{"compound": "NaHgAs", "space_group": "Pnma", "system": "(210) surface", "method": "DFT (r2SCAN)", "surface energy [J/m²]": 0.3}
{"compound": "Zn2O(CN2)", "space_group": "P-4m2, No. 115", "method": "r²SCAN+rVV10", "theoretical least direct gap [eV]": 1.94}
{"compound": "Co4Pd5", "space_group": "I4/mmm, No. 139", "method": "DFT (r2SCAN)", "magnetic moment [μB per atom]": 1.1}
{"compound": "Ge5C2F2", "space_group": "P-1, No. 2", "method": "r²SCAN+rVV10", "volume [Å³ per atom]": 18}